Computed values

Compound	Case	Functional	Remark	Result
H-covered Si(001)-2×1	reaction GaCl3(g) + H* → GaCl2* + HCl(g) (exchange with a surface group; the two bonds swap partners) at a surface Si atom, 2.36 nm² cell	transition-state theory on ωB97M-V//r²SCAN+rVV10	not checked against measurements	log10 of the reaction rate per free site in s⁻¹ from the gas at 1 Torr and 400 °C -4.1; log10 of the reaction rate per free site in s⁻¹ from the gas at 1 Torr and 600 °C -2.6; log10 of the reaction rate per free site in s⁻¹ from the gas at 1 Torr and 800 °C -1.6; log10 of the reaction rate per free site in s⁻¹ from the gas at 1 Torr and 1000 °C -0.8; log10 of the surface reaction rate constant in s⁻¹, starting from the adsorbed state, at 400 °C 2.4; log10 of the surface reaction rate constant in s⁻¹, starting from the adsorbed state, at 600 °C 4.8
F-terminated Si₀.₅Ge₀.₅(100)-(2×1) with one F per dimer atom	etch step (*Si)2SiF2 + HF(g) → (*Si)SiF3 + *SiH (HF breaking the Si-Si back bond; once the site has reacted with 1 F2), central Si, starting bonds to F/F/Si/Si = 1.59/1.59/2.33/2.34 Å, dissociation of the 2.34 Å bond, 1.22 nm² per cell	transition-state theory on HSE06-D3(BJ)//r²SCAN+rVV10 with a CCSD(T) cluster correction	r2SCAN+rVV10 missed its lab check on barriers; one random arrangement of the alloy	log10 of the reaction rate per free site in s⁻¹ from the gas phase at 1 Torr and 25 °C -20.6; log10 of the reaction rate per free site in s⁻¹ from the gas phase at 1 Torr and 250 °C -10.8; log10 of the reaction rate per free site in s⁻¹ from the gas phase at 1 Torr and 600 °C -5.4; log10 k (k in s⁻¹, reaction from the adsorbed state, 25 °C) -16.6; log10 k (k in s⁻¹, reaction from the adsorbed state, 250 °C) -4.4; log10 k (k in s⁻¹, reaction from the adsorbed state, 600 °C) 2.1
α-cristobalite SiO₂(101) terminated by 4.9 non-geminal single silanol groups per nm²	reaction O-TaCl4* + GeH4 → O-TaHCl3* + GeH3Cl (ligand swap with a co-reactant; following O-H* + TaCl5 → O-TaCl4* + HCl; the grafted Ta is bonded to one O and one OH of the surface), lateral cell area of 1.63 nm²	transition-state theory on rev-vdW-DF2//r²SCAN+rVV10	not checked against measurements; the products lie above the transition state	log10 of the reaction rate per free site in s⁻¹ from the gas at 1 Torr and 100 °C -8.9; log10 of the reaction rate per free site in s⁻¹ from the gas at 1 Torr and 200 °C -6.4; log10 of the reaction rate per free site in s⁻¹ from the gas at 1 Torr and 300 °C -4.7; log10 of the reaction rate per free site in s⁻¹ from the gas at 1 Torr and 400 °C -3.5; log10 of the surface reaction rate constant in s⁻¹, starting from the adsorbed state, at 100 °C -2.6; log10 of the surface reaction rate constant in s⁻¹, starting from the adsorbed state, at 200 °C 0.5
clean Ge(001)-2x1 with its in-plane lattice constant changed by −1.5%	reaction PH3(g) → PH2* + H* (dissociative adsorption) at the two atoms of one dimer (bare Ge and bare Ge), lateral cell area of 2.48 nm²	transition-state theory on rev-vdW-DF2//r²SCAN+rVV10	r2SCAN+rVV10 missed its lab check on barriers	log10 of the reaction rate per free site in s⁻¹ from the gas at 1 Torr and 300 °C 1.2; log10 of the reaction rate per free site in s⁻¹ from the gas at 1 Torr and 400 °C 1.3; log10 of the reaction rate per free site in s⁻¹ from the gas at 1 Torr and 500 °C 1.5; log10 of the surface reaction rate constant in s⁻¹, starting from the adsorbed state, at 300 °C 5.0; log10 of the surface reaction rate constant in s⁻¹, starting from the adsorbed state, at 400 °C 6.1; log10 of the surface reaction rate constant in s⁻¹, starting from the adsorbed state, at 500 °C 6.9
fluorinated (111) facet of bixbyite In₂O₃ carrying 3.4 F per square nanometre	ligand transfer F* + SiCl4 → Cl* + SiFCl3, which hands Cl to a top In atom (originally bonded to 3 O and 3 F), A = 1.78 nm² per surface cell	transition-state theory on RPBE//r²SCAN+rVV10	r2SCAN+rVV10 missed its lab check on barriers	log10 of the reaction rate per free site (s⁻¹) from the gas at 1 Torr and 150 °C -20.1; log10 of the reaction rate per free site (s⁻¹) from the gas at 1 Torr and 250 °C -16.1; log10 of the reaction rate per free site (s⁻¹) from the gas at 1 Torr and 350 °C -13.4